Crystal, Space group, System, Theory, Remark, Result
tetragonal LaYO2Te, I4mm, "(001) biaxial strain, ε = -1.6%", HSE06, -, calculated lowest direct band-gap energy E_dir 3.065 eV; direction-averaged hole mass mh (harmonic mean) 0.440 m₀; E_strain 6.498 meV atom⁻¹; mean in-plane normal stress in the tension-positive convention -3.224 GPa
monoclinic Pb7S5Se2, C2/m, -, PET-MAD-S 1.6 (machine-learned potential), -, volume per atom 28 Å^3/atom
rhombohedral Sc2TiBiO6 (scandium titanium bismuth oxide), R3, -, PBEsol, -, volume per atom 12 Å^3/atom
Y2MgAl, P4/mmm, -, HSE06, -, density of states within about 0.2 eV of the Fermi energy 0.355 states/eV per atom; mean magnitude of the group velocity on the Fermi surface 5.358 10⁵ m/s
tetragonal intermetallic MnAg7, I4/mmm, -, r2SCAN, -, total magnetic moment per atom 0.0 μB per atom
tetragonal intermetallic Ti3Ru2Al, P4/mmm, cell parameters taken from Ti3Cu2Al, r²SCAN+rVV10, -, calculated band gap 0.0 eV
monoclinic TiSn3S4Se4, Pm, -, r²SCAN+rVV10, -, density of states within about 0.4 eV of the Fermi energy 0.205 states/eV per atom
triclinic C5H12Cl2N4OZn, P-1, -, rVV10, doubtful, direction-averaged hole mass mh (harmonic mean) 4.538 m₀